TPSS gives triclinic WCuSe₄ (P1̄) a calculated band gap of 0.0 eV.
HSEsol predicts that cubic PbBa₃O (Pm3̄m) (constrained to the Sr₃PbO lattice) has a calculated band gap of 0.0 eV.